| formula | system | theory | remark | C 1s BE (vs. E_vac of the adsorbate-free surface, one-point calibration to experiment) [eV] |
|---|---|---|---|---|
| α-cristobalite SiO2(101) with 2.4 OSiMe3 and 2.4 OH per nm² | C atom (in a molecule with no bond to the surface; bonded to 3 H and N; one of 6 alike) of intact adsorbed SiH(NMe2)3, coverage 0.61 per nm² | PBEsol ΔSCF on r2SCAN+rVV10 geometries | its lab check passed, but had no case like this; one of several forms of this termination | 290.24 |
| hydroxylated (-111) surface of monoclinic HfO2 (2.3 terminal OH/nm², 2.3 bridging OH/nm², 2.3 H2O/nm²) | C atom (in C6H19HfN3; bonded to 3 H and N; C-N 1.47 Å; one of 2 alike) of reacted Hf(NMe2)4 (split into C6H19HfN3 (with H from the slab, on Hf and O) and C2H7N (with H from the slab, with no bond to the surface)), surface coverage 0.76 nm⁻² | HSE06 ΔSCF on r2SCAN+rVV10 geometries | its lab check passed, but had no case like this; other products may be lower | 291.33 |